Task: estimate the r2SCAN+rVV10 result for KNaSe (space group Pnma).
Answer: magnetization M 0.00 μ_B/atom